| compound | symmetry | theory | remark | result |
|---|---|---|---|---|
| MgTl2Se4 | P-42m | MS2 | - | direction-averaged hole mass mh (harmonic mean) 0.252 m0 |
| tetragonal CuMn₃N | P-4m2, no. 115 | r²SCAN | - | volume 12.1 Å³/atom |
| tetragonal Ag₂S₄SnZn | I-42m, no. 121 | HSE | without LO-TO splitting | ω_max(Γ) 345 cm⁻¹ |
| PbTi2SnO6 | Amm2 | DD-PBE0 | - | computed Eg 2.58 eV |